According to HSE06 ΔSCF on r²SCAN+rVV10 geometries, a Cl atom (bonded to Hf; one of 4 alike) of intact adsorbed HfCl4 on AlN(10-10), with one F on each top Al and one H on each top N (adsorption density 1.08 nm⁻²) (remark: its lab check passed, but had no case like this) has a binding energy E$_{b}$ of the chlorine 2p3/2 level with respect to the vacuum level of the surface without adsorbates (calibrated to one measured line) of 204.44 eV.
At the r²SCAN on HSE06 geometries level, a vacancy of Ge next to a vacancy of Si in zinc-blende SiGe (F-43m) (an ordered alloy, charge -3, spin 1/2, about C1 symmetry, nucleus: Si with 3 Ge at 2.41 to 2.51 Å, 5.55 Å from the atom with the most spin) (remark: sensitive to the k-mesh; rough, as it's sensitive to the k-mesh; the isotropic part lacks core polarization) shows a ²⁹Si Fermi contact term of 33.3 MHz and a ²⁹Si anisotropic HFCC A$_{aniso}$ (A∥ = A$_{iso}$ + 2A_aniso) of 0.35 MHz.
According to r2SCAN, a Ga atom (bonded to 5 O; 3.65 Å from the defect) at an O vacancy holding one H (charge -1; as H on metal; the missing O was bonded to 2 In and 2 Zn; nearest metals In at 1.7 Å, Zn at 1.8 Å, In at 2.1 Å, Zn at 2.3 Å and Ga at 3.4 Å) in low-density amorphous InGaZnO$_{4}$ (5.24 g/cm³) (remark: such values missed their lab check; a learned potential made the glass; it may ionize in a larger cell; metals trap two of the electrons, and in HSE06 such forms are almost never as stable as charge +1) has a NQCC C_Q for Ga-71 of 20.3 MHz and an asymmetry parameter η of the electric field gradient tensor of 0.40.
At the r²SCAN + Boltzmann transport with a constant relaxation time level, orthorhombic RhSb (Pnma, #62) (after r2SCAN structural relaxation, unit cell with b < a < c) (remark: this method missed its lab check on Hall coefficients for a constant mean free path; the mean Hall coefficient's sign depends on the scattering that is assumed) shows an ordinary low-field Hall coefficient R$_{H}$ for B ∥ a at 295 K (negative for electrons) of 3.09 ×10⁻¹⁰ m³/C, an ordinary R$_{H}$ at 295 K (H ∥ b, low-field limit, negative if electron-like) of -4.53 ×10⁻¹⁰ m³/C, a low-field ordinary Hall coefficient R$_{H}$ at 295 K for B ∥ c of 7.52 ×10⁻¹⁰ m³/C and a direction-averaged initial slope dρ_H/dB of the ordinary Hall resistivity at 295 K (negative if electron-like) of 2.03 ×10⁻¹⁰ m³/C.
At the LAK level, Pd5SnSi (P4/mmm) (r2SCAN structure) shows a Fermi velocity averaged over the Fermi surface of 7.65 ×10⁵ m/s.
At the HSE06 (relaxed in HSE06) level, a hole-induced peroxide defect (self-trapped holes, net charge +2) in amorphous In-Ga-Zn oxide of atomic ratio In:Ga:Zn = 1:1:2 (on atoms at most a few Å from an O site at the VB maximum, starting bond distances to Ga/Zn/Zn = 1.84/1.91/1.97 Å) (remark: a learned potential made the glass; not checked against measurements, and a related check on crystals missed; one site in one model) shows an effective correlation energy U_eff of -0.37 eV.
At the HSE06 level, Ga migration by the interstitial mechanism in HfZrO4 (Pc) (an ordered alloy, path: the lowest for long-range travel along one line, charge +1) (remark: a rival form or path lies close; not checked against measurements) shows a minimum eigenvalue of ΔP$_{ij}$ = P$_{ij}$(saddle) − ⟨P$_{ij}$(ground state)⟩, averaged over orientations, P being the elastic dipole tensor (positive for expansion) of 4.5 eV, a second-largest eigenvalue of the migration dipole tensor P$_{sad}$ − ⟨P$_{gs}$⟩, ground state averaged over its orientations, positive sign for dilation of 17.1 eV and a largest eigenvalue of ΔP$_{ij}$ = P$_{ij}$(saddle) − ⟨P$_{ij}$(ground state)⟩ averaged over orientations (positive for lattice expansion) of 22.3 eV.
According to rev-vdW-DF2, Al(CH$_{3}$)(ads) → Al(ads) + CH$_{3}$(ads) on RhAl(110) with mixed Al/Rh termination has an Al-C separation at the saddle point for the dissociating bond of 2.71 Å, a rigid-slab imaginary frequency at the first-order saddle point, given as a positive number of 159 cm^-1, a Bader charge on the adsorbate in the transition state (net) of 0.40 e and a ZPE difference between transition state and initial state of -0.05 eV.